orthorhombic Pca2₁ ZrO2, coherently strained (011) film, 0% biaxial, single ferroelectric domain, 1-axis long, 3-axis parallel to the fluorite-referenced polarization by r2SCAN+rVV10 (remark: not checked against measurements) → piezoelectric constant e33 -1.66 C/m², piezoelectric constant e31 -1.67 C/m², piezoelectric constant e32 -1.91 C/m², piezoelectric constant e15 -0.26 C/m², piezoelectric constant e24 0.73 C/m²
polar Pca2₁ phase of ZrO2 with 3.12 cat.% Mg and 3.12 cat.% Mo, at zero stress, single quasirandom Zr30MgMoO64 supercell without domain walls, tensor axes: 1 long axis, 3 along P (P = 0 in fluorite) by DFT-PBEsol (remark: not checked against measurements) → piezoelectric constant e33 -1.74 C/m², piezoelectric constant e31 -2.21 C/m², piezoelectric constant e32 -2.01 C/m², piezoelectric constant e15 -0.33 C/m², piezoelectric constant e24 0.79 C/m²
ytterbium-doped Hf0.5Zr0.5O2 in the polar Pca2_1 phase, Yb on 18.8% of cation sites with compensating V_O on 4.69% of O sites, at zero stress, single quasirandom Hf13Zr13Yb6O61 supercell without domain walls, tensor axes: 1 long axis, 3 along P (P = 0 in fluorite) by DFT-HSE06 (remark: not checked against measurements; the polar phase is strongly distorted) → piezoelectric constant e33 -0.27 C/m², piezoelectric constant e31 -0.06 C/m², piezoelectric constant e32 -0.56 C/m², piezoelectric constant e15 0.18 C/m², piezoelectric constant e24 0.70 C/m²
calcium-doped Hf0.5Zr0.5O2 in the polar Pca2_1 phase, Ca on 6.25% of cation sites with compensating V_O on 3.12% of O sites, coherently strained (001) film, -2% biaxial, disorder represented by one Hf15Zr15Ca2O62 quasirandom cell, single ferroelectric domain, 1-axis long, 3-axis parallel to the fluorite-referenced polarization by DFT (LDA) (remark: not checked against measurements) → piezoelectric constant e33 -0.72 C/m², piezoelectric constant e31 1.24 C/m², piezoelectric constant e32 -1.99 C/m², piezoelectric constant e15 0.34 C/m², piezoelectric constant e24 0.90 C/m²
HfO2 in the polar orthorhombic Pca2_1 structure with Gd replacing 12.5% and Ge replacing 6.25% of the cations, charge-balanced by vacancies on 3.12% of the O sites, at zero stress, single quasirandom Hf26Gd4Ge2O62 supercell without domain walls, tensor axes: 1 long axis, 3 along P (P = 0 in fluorite) by DFT-PBEsol (remark: not checked against measurements) → piezoelectric constant e33 -0.67 C/m², piezoelectric constant e31 -0.14 C/m², piezoelectric constant e32 -0.75 C/m², piezoelectric constant e15 0.35 C/m², piezoelectric constant e24 0.99 C/m²
polar orthorhombic (Pca21) ZrO2 with Ba on 6.25% of the cation sites and W on 6.25% of the cation sites, stress-free, one quasi-random Zr28Ba2W2O64 cell, single domain, axis 1 the long one and 3 along the polarization as counted from fluorite by r2SCAN+rVV10 (remark: not checked against measurements; functionals disagree widely) → piezoelectric constant e33 -3.57 C/m²
polar orthorhombic (Pca21) HfO2 with Lu on 6.25% of the cation sites and compensating vacancies on 1.56% of the O sites, (001) film at 0% biaxial strain, one quasi-random Hf30Lu2O63 cell, single domain, axis 1 the long one and 3 along the polarization as counted from fluorite by DFT (LDA) (remark: not checked against measurements) → piezoelectric constant e33 -1.34 C/m², piezoelectric constant e31 -1.03 C/m², piezoelectric constant e32 -1.26 C/m², piezoelectric constant e15 -0.11 C/m², piezoelectric constant e24 0.68 C/m²
wurtzite GaN with In on 41.7% of the cation sites, stress-free, one quasi-random Ga28In20N48 cell, single domain by DFT-PBEsol (remark: not checked against measurements) → piezoelectric constant e33 0.95 C/m², piezoelectric constant e31 -0.50 C/m², piezoelectric constant e15 -0.35 C/m², piezoelectric constant e31,f of a clamped film -0.80 C/m²
wurtzite-structure ZnO containing 25 at.% lithium and 25 at.% scandium relative to total cations, zero stress, one Zn24Li12Sc12O48 special quasirandom structure (SQS), single-domain by DFT-r2SCAN (remark: not checked against measurements) → piezoelectric constant e33 2.75 C/m², piezoelectric constant e31 -0.53 C/m², piezoelectric constant e15 -0.26 C/m², piezoelectric constant e31,f of a clamped film -3.11 C/m²
wurtzite-type AlN containing Si at 12.5% of cation sites and charge-balancing cation vacancies at 4.17% of cation sites, zero stress, one Al40Si6N48 special quasirandom structure (SQS), single-domain by DFT (LDA) (remark: not checked against measurements) → piezoelectric constant e33 1.66 C/m², piezoelectric constant e31 -0.61 C/m², piezoelectric constant e15 -0.36 C/m², piezoelectric constant e31,f of a clamped film -1.11 C/m²
wz-GaN alloyed with As at an anion fraction of 2.08%, Ga48N47As periodic cell, no epitaxial constraint, relaxed lattice, free of domain walls by DFT (LDA) (remark: not checked against measurements) → piezoelectric constant e33 0.77 C/m², piezoelectric constant e31 -0.44 C/m², piezoelectric constant e15 -0.30 C/m², piezoelectric constant e31,f of a clamped film -0.63 C/m²
calcium-doped ZrO2 in the polar Pca2_1 phase, Ca on 3.12% of cation sites with compensating V_O on 1.56% of O sites, coherently strained (111) film, -2% biaxial, disorder represented by one Zr31CaO63 quasirandom cell, single ferroelectric domain, 1-axis long, 3-axis parallel to the fluorite-referenced polarization by DFT (LDA) (remark: not checked against measurements) → piezoelectric constant e33 -2.41 C/m², piezoelectric constant e31 -0.57 C/m², piezoelectric constant e32 -2.03 C/m², piezoelectric constant e15 -0.03 C/m², piezoelectric constant e24 0.77 C/m²
wurtzite AlN containing 8.33 at.% boron relative to total cations, zero stress, one Al44B4N48 special quasirandom structure (SQS), single-domain by DFT-HSE06 (remark: not checked against measurements) → piezoelectric constant e33 1.44 C/m², piezoelectric constant e31 -0.56 C/m², piezoelectric constant e15 -0.26 C/m², piezoelectric constant e31,f of a clamped film -0.98 C/m²
wurtzite-type AlN containing Zr at 12.5% of cation sites and charge-balancing cation vacancies at 4.17% of cation sites, zero stress, one Al40Zr6N48 special quasirandom structure (SQS), single-domain by DFT-HSE06 (remark: not checked against measurements) → piezoelectric constant e33 2.36 C/m², piezoelectric constant e31 -0.56 C/m², piezoelectric constant e15 -0.26 C/m², piezoelectric constant e31,f of a clamped film -1.57 C/m²
wurtzite-structure AlN containing 8.33 at.% strontium and 8.33 at.% tin relative to total cations, zero stress, one Al40Sr4Sn4N48 special quasirandom structure (SQS), single-domain by DFT-r2SCAN (remark: not checked against measurements) → piezoelectric constant e33 1.26 C/m², piezoelectric constant e31 -0.52 C/m², piezoelectric constant e15 -0.39 C/m², piezoelectric constant e31,f of a clamped film -0.94 C/m²
Ce-substituted polar orthorhombic HfO2 (6.25% of cation sites) with plane-by-plane dopant filling of adjacent cation planes normal to the Pca2_1 c axis, stress-free Hf30Ce2O64 cell, monodomain, 1 = long axis, 3 = polarization direction with fluorite as the nonpolar reference by DFT (LDA) (remark: not checked against measurements) → piezoelectric constant e33 -1.62 C/m², piezoelectric constant e31 -1.25 C/m², piezoelectric constant e32 -1.43 C/m², piezoelectric constant e15 -0.12 C/m², piezoelectric constant e24 0.71 C/m²